Calculated properties

monoclinic Ba3Ti2VO9 (space group C2/m) by r2SCAN+U shifted to the HSE06 gap => theoretical absorption onset relative to the band gap 1.15 eV, optical absorption edge at 10 μm⁻¹ (direct transitions only) 3.70 eV, optical absorption coefficient for vertical transitions at a wavelength of 589 nm 0.00 per μm, ideal PCE at 0.5 μm absorber thickness (direct transitions only) 1.2 %
orthorhombic Ba4BiSbO (space group Cmcm) by r2SCAN shifted to the HSE06 gap + spin-orbit coupling => theoretical absorption onset relative to the band gap 0.13 eV, optical absorption edge at 10 μm⁻¹ (direct transitions only) 1.80 eV, optical absorption coefficient for vertical transitions at a wavelength of 589 nm 18 per μm, ideal PCE at 0.5 μm absorber thickness (direct transitions only) 21.7 %
monoclinic Ba2CaSn2 (space group C2/m) by DFT-r2SCAN => average volume of barium atoms by Bader partitioning 34.2 Å3, average volume of calcium atoms by Bader partitioning 17.5 Å3, average volume of tin atoms by Bader partitioning 55.7 Å3
Rh2Zn11 (space group I-43m) by DFT-r2SCAN => single-crystal elastic constant C11 199 GPa, single-crystal elastic constant C12 79.8 GPa, single-crystal elastic constant C44 49.4 GPa
NaNbOBr4 (space group C2) by r2SCAN + spin-orbit coupling => valence-band spin splitting 3 meV, spin-orbit-induced spin splitting in the conduction band 16 meV
orthorhombic Pb2Al2Si2O9 (space group Pbcn) by DFT-r2SCAN => compression modulus 104 GPa
rhombohedral Zr3Fe8Sn (space group R3m) by DFT-r2SCAN (remark: metallic, and in good metals electrons carry most of the heat) => K/μ 1.84, longitudinal sound velocity 5.66 km/s, shear wave velocity 3.18 km/s, mean sound velocity v_m 3.53 km/s, characteristic Debye temperature Θ 429 K, minimum lattice thermal conductivity κ_min 1.1 W/m-K
tetragonal CaAgSF (space group P4/nmm) by DFT-r2SCAN => single-crystal elastic constant C11 130 GPa, single-crystal elastic constant C12 51.8 GPa, single-crystal elastic constant C13 49.5 GPa, single-crystal elastic constant C33 97.0 GPa, single-crystal elastic constant C44 29.4 GPa, single-crystal elastic constant C66 38.9 GPa